Simulation summary

r2SCAN+rVV10 run on SiO₂ (amorphous, OH coverage 4.1 nm⁻²), reaction O-H* + O-Pd(acac)* → (O)2Pd* + Hacac (later ligand exchange; following O-H* + Pd(acac)2 → O-Pd(acac)* + Hacac; the grafted Pd is bonded to one O and one OH of the surface), periodic cell with a 1.45 nm² cross section (remark: may be largely strain; one patch of a glass that a learned potential made; the initial surface has a lower form) finished: ZPE change from reactants to separated products = -0.03 eV
r2SCAN+rVV10 run on otherwise H-covered Ge(001) with a (2×1) reconstruction, reaction SnCl3* + H* → SnCl2* + HCl(g) (elimination from an adsorbed fragment; the group's Cl leaves with the other site's H) at the two atoms of one dimer (Ge-SnCl3 and Ge-H), 2.56 nm² slab cell (remark: the path's product lies well above the lowest; the surface rearranged as it relaxed) finished: difference in zero-point energy between the separated products and the reactant state (products minus reactant) = -0.06 eV
r2SCAN+rVV10 run on clean AlN(101̄0) slab, etch step *AlCl2 + Cl2(g) → *AlCl2-Cl + Cl (on 1 Al and 1 N), where Cl is shared with Al (Cl2 splitting its Cl-Cl bond; once the site has reacted with 2 Cl2), lateral cell area of 0.93 nm² (remark: other bonds change too; the product is barely a minimum; the product isn't quite the equation's) finished: ZPE(product) − ZPE(separated reactants) = 0.02 eV